Crystal & Space group & Case & Theory & Remark & Result \\
\hline
substitutional Ge at the W site 3.1 Å below the Si-terminated (112) surface of tetragonal WSi₂ & - & - & r²SCAN+rVV10 on rescaled rev-vdW-DF2 geometries & the same calculation in rev-vdW-DF2 missed its lab check on pure metals; metastable, as a structure with a displaced host atom lies lower & substitution energy (Ge taken from solid Ge, W returned to solid W) 3.84 eV; segregation energy (from the like site 5.1 Å deep, negative if this site is favored) -0.67 eV \\
the aqueous oxidation of the Si-Si bond of SiH-Si at a corner of a ten-atom cage cut from silicon and capped with H, as on a (111) face (a cluster model of silicon) by HO2⁻ & - & 3 further explicit waters, etchant at 1 mol/L, multistep oxidation & ωB97M-V/C-PCM//B3LYP-D4 & this method missed its lab check; the change with temperature is unreliable & log10 of the Eyring rate per bond in s⁻¹ (80 °C, 1 mol/L of etchant) 5.3 \\
the gas-phase dissociative ionization e⁻ + Ir(SiH3)(CO)3 → Ir(SiH3)(CO)2⁺ + CO + 2 e⁻ & - & - & r²SCAN-D4//ωB97X-D3(BJ) & not checked against measurements & thermochemical threshold energy at 0 K 10.08 eV \\
ZB indium phosphide & - & lithium substitutional on indium, charge -2, no free-carrier scattering, 1e20 defects/cm³ & r²SCAN + T-matrix and Boltzmann transport & this method missed its lab check on dopants that give free carriers; the defect's scattering is probably a little low; the change in the bonds probably reaches beyond the atoms calculated & mean phonon-defect scattering rate (0.5 THz) 0.11 ns⁻¹; mean phonon-defect scattering rate (1 THz) 2.2 ns⁻¹; mean phonon-defect scattering rate (1.5 THz) 18 ns⁻¹; mean phonon-defect scattering rate (2 THz) 48 ns⁻¹; mean phonon-defect scattering rate (3 THz) 130 ns⁻¹ \\
polar orthorhombic (Pca21) HfO2 with Al on 12.5% of the cation sites, Ce on 6.25% of the cation sites and compensating vacancies on 3.12% of the O sites & - & stress-free, one quasi-random Hf26Al4Ce2O62 cell & HSE06 hybrid DFT & not checked against measurements; the polar phase is strongly distorted & lattice constant a 5.257 Å; lattice constant b 4.992 Å; lattice constant c 5.072 Å \\
Ni(iPr-amd)2 adsorbed on Al/Ni-terminated NiAl(110) & - & iPr-amd: N,N'-diisopropylacetamidinate & rev-vdW-DF2 & this method missed its lab check & adsorption energy (negative if bound) -2.07 eV; formation energy (against Ni(s), CH4(g), NH3(g) and H2(g)) 12.92 eV \\
hydroxylated (-111) face of monoclinic-phase HfO₂ bearing 2.3 terminal and 2.3 bridging OH groups per square nanometer & - & adsorbed product of the step O-H* + O-Hf(NEtMe)3* → (O)2Hf(NEtMe)2* + HNEtMe (earlier: Hf(NEtMe)4 binds at O-H and loses NEtMe as HNEtMe), coverage 0.76 per nm² & r²SCAN on r²SCAN+rVV10 geometries & the product may have lower forms & shift of the vacuum level by the adsorbate (relative to the adsorbate-free surface) -0.38 eV \\
TiSi₂ (titanium disilicide) & Fddd & C54 structure, axes b < a < c, in compression along [010], other stresses relaxed & r2SCAN meta-GGA & - & transverse strain (along [100], at 0.8% compressive strain) 0.1 %; transverse strain (along [100], at 2% compressive strain) 0.1 %; transverse strain (along [100], at 4% compressive strain) 0.4 %; transverse strain (along [100], at 6% compressive strain) 0.7 %; transverse strain (along [100], at 8% compressive strain) 1.1 %; transverse strain (along [100], at 10% compressive strain) 1.6 % \\